r²SCAN+rVV10 run on Fr2EuH4 (I4/mmm, #139) finished: ⟨V_Bader⟩(Fr) = 45.3 Å3, ⟨V_Bader⟩(Eu) = 21.8 Å3, ⟨V_Bader⟩(H) = 16.2 Å3
DFT-r2SCAN run on Ca2YbRuO6 (P21/c) finished: ⟨V_Bader⟩(Ca) = 11.7 Å3, ⟨V_Bader⟩(Yb) = 11.8 Å3, ⟨V_Bader⟩(Ru) = 9.7 Å3, ⟨V_Bader⟩(O) = 13.3 Å3
DFT-r2SCAN run on Be2(BO3)Cl (R-3c) finished: ⟨V_Bader⟩(Be) = 1.5 Å3, ⟨V_Bader⟩(B) = 1.6 Å3, ⟨V_Bader⟩(O) = 15.5 Å3, ⟨V_Bader⟩(Cl) = 35.9 Å3
DFT-r2SCAN run on SrPd2SiP (I4mm, #107) finished: ⟨V_Bader⟩(Sr) = 16.8 Å3, ⟨V_Bader⟩(Pd) = 19.0 Å3, ⟨V_Bader⟩(Si) = 14.3 Å3, ⟨V_Bader⟩(P) = 20.8 Å3
DFT-r2SCAN run on Fr2AgBiF6 (Fm-3m, #225) finished: ⟨V_Bader⟩(Fr) = 38.3 Å3, ⟨V_Bader⟩(Ag) = 19.3 Å3, ⟨V_Bader⟩(Bi) = 16.9 Å3, ⟨V_Bader⟩(F) = 16.0 Å3
DFT-r2SCAN run on Ba2Au4AlSn3 (P-4m2, #115) finished: ⟨V_Bader⟩(Ba) = 26.6 Å3, ⟨V_Bader⟩(Au) = 28.9 Å3, ⟨V_Bader⟩(Al) = 13.8 Å3, ⟨V_Bader⟩(Sn) = 23.6 Å3
DFT-r2SCAN run on Ca2Ni12Cu5 (R-3m, #166) finished: ⟨V_Bader⟩(Ca) = 12.2 Å3, ⟨V_Bader⟩(Ni) = 13.0 Å3, ⟨V_Bader⟩(Cu) = 11.7 Å3
r²SCAN+rVV10 run on Na2HgSiS4 (I-4, #82) finished: ⟨V_Bader⟩(Na) = 10.4 Å3, ⟨V_Bader⟩(Hg) = 24.9 Å3, ⟨V_Bader⟩(Si) = 5.8 Å3, ⟨V_Bader⟩(S) = 34.7 Å3
DFT-r2SCAN run on CaYMgGa (F-43m) finished: ⟨V_Bader⟩(Ca) = 15.2 Å3, ⟨V_Bader⟩(Y) = 21.6 Å3, ⟨V_Bader⟩(Mg) = 24.9 Å3, ⟨V_Bader⟩(Ga) = 40.1 Å3
DFT-r2SCAN run on YPtAl (P21/m, #11) finished: ⟨V_Bader⟩(Y) = 15.1 Å3, ⟨V_Bader⟩(Pt) = 34.3 Å3, ⟨V_Bader⟩(Al) = 9.6 Å3
DFT-r2SCAN run on NiCu4Au2 (I4/mmm, #139) finished: ⟨V_Bader⟩(Ni) = 11.2 Å3, ⟨V_Bader⟩(Cu) = 12.1 Å3, ⟨V_Bader⟩(Au) = 19.7 Å3
DFT-r2SCAN run on RaPbZrTiO6 (P4mm, #99) finished: ⟨V_Bader⟩(Ra) = 24.1 Å3, ⟨V_Bader⟩(Pb) = 20.9 Å3, ⟨V_Bader⟩(Zr) = 10.7 Å3, ⟨V_Bader⟩(Ti) = 7.0 Å3, ⟨V_Bader⟩(O) = 13.4 Å3